Within HSE12, CdV2Br6 in C2/m, no. 12 (remark: not the ground state; doubtful) is found to have a hole effective mass (harmonic mean over directions) of 4.277 m_e.

Within LAK, GeSb2Se4 in R3m is found to have a hole effective mass (harmonic mean over directions) of 0.748 m_e.

Within HISS, RaBa3F8 in Pm-3m, no. 221 is found to have a hole effective mass (harmonic mean over directions) of 2.705 m_e, a G_H of 26.05 GPa, an aggregate Young's modulus Y (VRH) of 68.21 GPa, a frequency of the highest optical mode at Γ in the computed cell of 323.9 cm-1, a formation energy referenced to the Fm-3m phases of RaF2 and BaF2 of 2.499 meV/atom and a Poisson's ratio (Hill) of 0.309.

ZnHg2Cd2S5 in I-4m2, no. 119 was studied in r²SCAN+SOC, where its hole effective mass (harmonic mean over directions) equals 0.259 m_e.